First-principles data

| compound | symmetry | system | method | result |
|---|---|---|---|---|
| MgVO₂ | C2/m, monoclinic | +2% strain along [100], no Poisson relaxation | MACE-MPA-0+D3(BJ) (machine-learned potential) | highest zone-centre vibration of the computed cell 470.9 cm⁻¹; energy relative to the unstrained cell 3.417 meV/atom; uniaxial stress, positive in tension 5.224 GPa |
| LaBiV₂O₈ | I4̄m2, tetragonal | - | r2SCAN | highest zone-centre vibration of the computed cell 887.4 cm⁻¹; energy of mixing from BiVO4 and LaVO4 in the I41/amd structure 5.835 meV/atom |
| Ca₄TiSiO₈ | Cmmm, orthorhombic | - | rigid-ion Morse (force field) | highest zone-centre vibration of the computed cell 959.0 cm⁻¹ |
| ScN | P4₂/mnm, tetragonal | - | PBEsol | highest zone-centre vibration of the computed cell 652.0 cm⁻¹ |
| AcZn₂PAs₂N₂ | Fmm2, orthorhombic | - | PET-OMat-S (machine-learned potential) | highest zone-centre vibration of the computed cell 932.4 cm⁻¹ |
| ZrTa₂B | C2/m, monoclinic | - | PET-MAD-S 1.6 (machine-learned potential) | highest zone-centre vibration of the computed cell 710.0 cm⁻¹ |
| FeSbO₄ | Cmmm, orthorhombic | - | SevenNet-l3i5 (machine-learned potential) | highest zone-centre vibration of the computed cell 699.7 cm⁻¹ |
| InGaSe2I2 | P1 | - | HSE06+D3(BJ) | highest zone-centre vibration of the computed cell 268.1 cm⁻¹; energy of mixing from GaSeI and InSeI in the C2/m structure 11.31 meV/atom |
| HfSnO₄ | Pnc2, orthorhombic | - | PBEsol | highest zone-centre vibration of the computed cell 745.7 cm⁻¹; energy of mixing from SnO2 and HfO2 in the Pbcn structure 13.73 meV/atom |
| K2NaInF6 | Fm-3m | - | PBEsol+D3 | highest zone-centre vibration of the computed cell 523.2 cm⁻¹ |
| Cu₂AgSbTe₄ | C2/m, monoclinic | - | MACE-MPA-0 (machine-learned potential) | highest zone-centre vibration of the computed cell 188.9 cm⁻¹ |
| AlVO₄ | Cmcm, orthorhombic | - | PBEsol | highest zone-centre vibration of the computed cell 978.0 cm⁻¹; hole mass (harmonic mean over directions) 1.870 m_e; shear modulus (Hill average) 70.16 GPa; Young's modulus (Hill average) 174.6 GPa; Poisson's ratio (Hill average) 0.244; longitudinal speed of sound in a polycrystal 7.546 km/s |
| Sn₃PtO₈ | Immm, orthorhombic | - | PET-OMAD-S (machine-learned potential) | highest zone-centre vibration of the computed cell 739.4 cm⁻¹; energy of mixing from PtO2 and SnO2 in the Pnnm structure 25.06 meV/atom |
| Ba2Al2O5 | I-42m | - | r2SCAN | highest zone-centre vibration of the computed cell 858.1 cm⁻¹ |
| Sr₂TeCl₂ | P3̄m1, trigonal | - | HSE06+D3(BJ) | highest zone-centre vibration of the computed cell 201.4 cm⁻¹ |
| NaAgC₂ | P6̄m2, hexagonal | - | HSE06 | highest zone-centre vibration of the computed cell 2044 cm⁻¹ |